1. CrAs2Se6 [R3]: PET-OMat-S (machine-learned potential) (remark: doubtful: it includes the strain energy of another functional's geometry) formation energy from the elements -0.07 eV atom⁻¹